With r2SCAN+rVV10, we obtain for the initially bare InP(110) surface at HCl coverage of 2.0 nm⁻² (A = 1.47 nm² per surface cell) a mean Bader charge of added Cl bonded to 1 In of -0.63 e and a ⟨d(Cl–In)⟩ for added Cl bonded to 1 In of 2.381 Å. Calculations on gaseous PbH3 (name: lead trihydride) with binary-encounter-Bethe (BEB) theory on Hartree-Fock orbitals with an ωB97M-V threshold (remark: not checked against measurements; too low, as an outer core shell is left out) yield a total electron ionization cross section at 10 eV of 0.322 Å², a total electron ionization cross section at 12 eV of 0.757 Å², a total electron ionization cross section at 15 eV of 1.97 Å², a total electron ionization cross section at 20 eV of 3.49 Å², a total electron ionization cross section at 30 eV of 5.21 Å² and a total electron ionization cross section at 50 eV of 5.94 Å². With harmonic transition-state theory on r2SCAN+rVV10//rev-vdW-DF2, we obtain for the surface reaction SiH₄* + Br* → SiH₃* + HBr* on the Si-terminated (112) surface of tetragonal WSi₂ (remark: the same calculation in rev-vdW-DF2 missed its lab check on barriers) a log₁₀(k1/s⁻¹), forward step, per site with θ = 1 for each adsorbed reactant, T = 200 °C of -2.5, a log₁₀(k1/s⁻¹), forward step, per site with θ = 1 for each adsorbed reactant, T = 300 °C of -0.1, a log₁₀(k1/s⁻¹), forward step, per site with θ = 1 for each adsorbed reactant, T = 400 °C of 1.6 and a log₁₀(k_−1/s⁻¹), reverse step, per site with θ = 1 for each reacting adsorbate, T = 300 °C of 6.7. With LAK on r2SCAN geometries, we obtain for an In atom (bonded to 5 O; to 6 O without the defect; 2.43 Å from the defect) at an O vacancy (charge +2; the missing O was bonded to 1 In and 3 Zn; nearest metals Zn at 2.2 Å, In at 2.4 Å, Zn at 2.8 Å, Ga at 3.0 Å and Zn at 3.0 Å) in amorphous 1:3:6 indium-gallium-zinc oxide (remark: such values missed their lab check, which had only other elements; a learned potential made the glass) a C_Q (e²qQ/h) of ¹¹⁵In of 146 MHz.